{"compound": "beta-silicon nitride", "system": "substitutional iron on the silicon site, charge +1, spin 5/2, about Cs symmetry, nucleus: N with 2 Si at 1.76 Å and 1 Fe at 2.00 Å, 2.0 Å from the atom with the most spin", "method": "r²SCAN on HSE06 geometries", "remark": "a state with opposed spins is lower; not HSE06's ground state; in a test radical the isotropic part was over 25% off the all-electron value", "¹⁴N isotropic hyperfine coupling constant [MHz]": 15.2, "b(¹⁴N) in A∥ = a + 2b [MHz]": 5.50}